Computed values

With PBEsol, we obtain for ScPbIO6 (space group P312) a K0 of 92 GPa.